According to LDA, nevskite (BiSe) in P-3m1 has a heat of formation of -0.3 eV per atom. In experiments on it, the formation enthalpy is -44 kJ/mol (298.15 K, solution calorimetry).
According to MPB, on r²SCAN with the gap of HSE06, Cu2Ba2S3 in C2/m, monoclinic has a smallest distance between the centers of two waveguides for 1310 nm light of 1335 nm.
According to phonons at Γ and the response to a field (r²SCAN+rVV10), BiSb3Te6 in R3m, rhombohedral has a static dielectric constant ε_s (AMSET input) of 129.9 and an effective polar optical phonon energy of 17 meV.
At the r2SCAN level, Cu2MgSiSe3S in Cm shows a shear modulus of 28 GPa and an elastic modulus (E) of 73 GPa.